beta-gallia in C2/m, No. 12, carbon atom occupying an oxygen lattice site next to an oxygen vacancy, q = -2, at one 4-coordinate O site and one 3-coordinate O site, point group C1 / r2SCAN / mean distance from C to 2 Ga neighbours (for the defect's C): 1.901 Å / net spin moment: 0 μB